Task: estimate the MACE-MPA-0 (machine-learned potential) result for TiNb3Co7Cu (No. 160).
Answer: c44 59.19 GPa, Poisson's ratio (Voigt–Reuss–Hill average) 0.352, longitudinal sound speed in the polycrystalline material 5.888 km/s, transverse sound velocity vt of the polycrystalline aggregate 2.815 km/s and elastic Debye temperature θD 402.7 K

Task: estimate the SevenNet-0 (machine-learned potential) result for Ni5Au2Sn (No. 139).
Answer: V/N 13.8 Å3/atom